DFT results

When RhSbSe4 (space group C2/m) (at 600 K) is calculated with r²SCAN+rVV10, the lattice thermal conductivity along the a axis within a single 100 nm grain is 0.74 W/(m K), the single-grain lattice thermal conductivity κl (b axis, 100 nm grain) is 7.7 W/(m K) and the grain-interior phonon thermal conductivity parallel to c at 100 nm grain size is 6.6 W/(m K).
We ran DFT-r2SCAN on CaSiP2 (space group P41212) (at 600 K) and found that its lattice thermal conductivity along the a axis within a single 100 nm grain is 1.2 W/(m K), its single-grain lattice thermal conductivity κl (b axis, 100 nm grain) is 1.2 W/(m K) and its grain-interior phonon thermal conductivity parallel to c at 100 nm grain size is 0.91 W/(m K).